DFT results

Within HSE06, interstitial Ag in α-As2Te3 (C2/m) is found to have a nearest-neighbour distance dNN of Ag (neighbour: As), charge +1 of 2.68 angstrom.
Ag on B's site in cubic BAs (F-43m) was studied in DD-RSH-CAM, where its nearest-neighbour distance dNN of Ag (neighbour: As), charge +1 equals 2.34 angstrom, its displacement of Ag from the lattice site in charge state +1 equals 0.09 angstrom, its nearest-neighbour distance dNN of Ag (neighbour: As), charge 0 equals 2.32 angstrom, its displacement of Ag from the lattice site in charge state 0 equals 0.07 angstrom, its nearest-neighbour distance dNN of Ag (neighbour: As), charge -1 equals 2.33 angstrom and its displacement of Ag from the lattice site in charge state -1 equals 0.08 angstrom.